Computed values

alpha-quartz SiO2, Tc(Si) defect, charge -1, spin 2, about C2 symmetry, nucleus: O with 2 Si at 1.60 to 1.61 Å, 3.98 Å from the atom with the most spin, mean of 2 alike; HSE06; Fermi contact hyperfine coupling a_iso of ¹⁷O: -0.72 MHz; ¹⁷O anisotropic HFCC A_aniso (A∥ = A_iso + 2A_aniso): -0.23 MHz; ¹⁷O C_Q: -5.29 MHz; electric field gradient asymmetry parameter: 0.32; spin density integrated over the atom's Voronoi cell: 0.003 electrons; spin-up minus spin-down p occupation in the atom's PAW sphere: 0.002 electrons
wurtzite ZnO with substitutional Na on 4.17% of cations, charge-compensated by O vacancies on 2.08% of the O sublattice, zero stress, single Zn46Na2O47 SQS, lowest-energy unconstrained switching path found, 48 f.u. reversed; HSE06 on r2SCAN+rVV10 geometries; computed electronic band gap (at the transition state): 2.47 eV
Si(110) with a monolayer of H (one on each outermost Si atom), etch step (*Si)(*SiH)2SiI + HI(g) → (*SiH)2SiI2 + *SiH (HI breaking the Si-Si back bond), computational cell spanning 1.25 nm² in the surface plane; r2SCAN+rVV10; zero-point energy correction to the barrier relative to the adsorbed reactant: -0.07 eV; zero-point energy difference, transition state minus isolated reactants: -0.05 eV; ΔZPE for reactant adsorption: 0.02 eV; change in zero-point energy from the separated reactants to the product: 0.07 eV
diamond-cubic Ge in Fd-3m, In on Ge's site next to S on Ge's site, in its lowest form at each charge; r2SCAN; relaxation volume ΔV_rel of the 0 charge state: 14.9 Å3; dE_f/dε for biaxial strain in the (001) plane, tension positive, q = 0: -87 meV/%; dE_f/dε for uniaxial stress ∥ [110] (ε > 0 in tension, q = 0, min. over orientations): -64 meV/%; dE_f/dε for uniaxial stress ∥ [110] (ε > 0 in tension, q = 0, max. over orientations): -21 meV/%